Formula & Symmetry & Theory & Result \\
\hline
L10 PdPt & P4/mmm & PET-OMat-S (machine-learned potential) & shear modulus (Hill average) 44.73 GPa; Young's modulus (Hill average) 125.0 GPa; energy of mixing from Pd and Pt in the Fm-3m structure -47.22 meV/atom; Poisson's ratio (Hill average) 0.398; longitudinal speed of sound in a polycrystal 4.026 km/s; transverse speed of sound in a polycrystal 1.658 km/s \\
ZrSn2GeSi2N8 & Pm & PET-OMat-S (machine-learned potential) & shear modulus (Hill average) 47.88 GPa; Young's modulus (Hill average) 127.8 GPa; highest zone-centre vibration of the computed cell 929.4 cm⁻¹ \\
Zr3Hf & Imm2 & PET-OMAD-S (machine-learned potential) & shear modulus (Hill average) 34.08 GPa; Young's modulus (Hill average) 90.92 GPa; highest zone-centre vibration of the computed cell 173.8 cm⁻¹; energy of mixing from Hf and Zr in the P63/mmc structure -0.198 meV/atom; Poisson's ratio (Hill average) 0.334; longitudinal speed of sound in a polycrystal 4.027 km/s \\
GaInNAs & R3m & PET-MAD-S 1.6 (machine-learned potential) & shear modulus (Hill average) 20.97 GPa; Young's modulus (Hill average) 57.65 GPa; elastic constant C11 84.42 GPa; elastic constant C12 57.08 GPa; elastic constant C13 69.45 GPa; elastic constant C33 178.9 GPa \\